| Formula | Space group | Case | experimental value | Functional | Remark | Result |
|---|---|---|---|---|---|---|
| (101̄0)-oriented iron surface | P6/mmm | 7.8 Å film | - | SCAN+rVV10 | - | density of states within about 0.2 eV of the Fermi level 0.876 states/eV per atom; largest spin moment on one atom 2.982 μB |
| wolframite-type magnesium tungstate | - | - | band gap = 4.06 eV (wolframite, direct, optical absorption) | HISS | - | calculated widest gap near the Fermi level 5.828 eV; calculated gap between filled and empty levels 5.828 eV |
| CuNbRu₂ | P4/mmm | Ag at the Ru position, 1 in 16 | - | r2SCAN | - | substitution energy 0.60 eV |
| (112̄0)-oriented Ag₂Cl₆MnPb surface | R3̄ | 13.3 Å film | - | BEEF-vdW | doubtful: it includes the strain energy of another functional's geometry | surface energy 0.19 J/m2 |
| Rh3Bi2Se2 | C2/m | P substituting for Se, 1 in 8 | - | HISS | - | density of states within about 0.4 eV of the Fermi level 0.336 states/eV per atom |
| CoFe₃Ni₁₂ | P4/mmm | - | - | PBEsol+SOC | - | density of states within about 0.4 eV of the Fermi level 1.053 states/eV per atom; largest spin moment on one atom 2.849 μB; largest orbital moment on one atom, in size 0.110 μB |
| ordered Ge₀.₂₅Si₀.₇₅ | P31m | P at the Ge position (site 2 of 2), 16.7% P | - | MS2 | - | calculated widest gap near the Fermi level 0.711 eV; calculated gap between filled and empty levels 0.000 eV |
| As₅Ga₆P | C2 | - | - | r2SCAN | - | volume 22.3 Å³/atom |